trigonal MgSnTeO6 (No. 149)
functional: r2SCAN
calculated band gap: 2.90 eV

triclinic InGaAs2O8 (No. 2)
functional: LDA
energy of formation: -1.59 eV per atom

EuAgSeF (P4/nmm), +1% uniaxial strain along [110]
functional: PBEsol
density of states within about 0.2 eV of the Fermi level: 2.575 states/eV per atom
spin polarisation near the Fermi level: 98.76 %
largest spin moment on one atom: 6.714 μB
energy relative to the unstrained cell: 0.467 meV/atom
uniaxial stress, positive in tension: 0.757 GPa

tetragonal CsAgBr2 (No. 129)
functional: HSE06
calculated band gap: 3.06 eV